HSE06-D3(BJ)//r2SCAN+rVV10 run on H-terminated Si(111) (one H per surface Si atom), etch step (*Si)3Si• + NF3(g) → (*Si)3SiF + NF2(g) (the dangling bond taking F from NF3), 1.15 nm² surface cell (remark: its k-points omit Γ, so the gap may be too wide) finished: calculated gap of the thin slab with its surface states (before the step) = 1.49 eV, highest occupied level of the slab (before the step, relative to vacuum) = -5.30 eV, lowest unoccupied level of the slab (before the step, relative to vacuum) = -3.80 eV, calculated gap of the thin slab with its surface states (at the transition state) = 1.38 eV, calculated gap of the thin slab with its surface states (after the step, with any gaseous product gone) = 1.84 eV, highest occupied level of the slab (after the step, with any gaseous product gone, relative to vacuum) = -5.50 eV
r2SCAN+rVV10 run on uncovered (0001) surface of beta-phase Si3N4, etch step *Si + *NH2 + HCl(g) → *Si-Cl + NH3(g) (HCl turning NH2 into NH3; once the site has reacted with 2 HCl), 1.50 nm² surface cell (remark: the surface is metastable, as it has a lower form) finished: calculated gap of the thin slab with its surface states (before the step) = 2.58 eV, calculated gap of the thin slab with its surface states (at the transition state) = 1.51 eV
r2SCAN+rVV10 run on Si0.5Ge0.5(100)-(2×1), with one H on each dimer atom, etch step (*Si)Ge(OH)3 + H2O(g) → *SiH + Ge(OH)4(g) (H2O breaking the last Ge-Si back bond; once the site has reacted with 2 H2O), at the Ge that starts bonded to O at 1.78, O at 1.79, O at 1.80 and Si at 2.39 Å, whose 2.39 Å bond breaks, 1.22 nm² cell (remark: its k-points omit Γ, so the gap may be too wide; one random arrangement of the alloy) finished: calculated gap of the thin slab with its surface states (before the step) = 1.78 eV
HSE06-D3(BJ)//r2SCAN+rVV10 run on hydroxylated α-cristobalite SiO2(101) (4.9 OH/nm², single silanols), etch step (*O)SiF3 + HCl(g) → *OH + SiClF3(g) (HCl breaking the last Si-O back bond), 1.63 nm² surface cell finished: calculated gap of the thin slab with its surface states (before the step) = 7.75 eV, highest occupied level of the slab (before the step, relative to vacuum) = -9.20 eV, lowest unoccupied level of the slab (before the step, relative to vacuum) = -1.45 eV, calculated gap of the thin slab with its surface states (after the step, with any gaseous product gone) = 7.76 eV, highest occupied level of the slab (after the step, with any gaseous product gone, relative to vacuum) = -9.21 eV, lowest unoccupied level of the slab (after the step, with any gaseous product gone, relative to vacuum) = -1.45 eV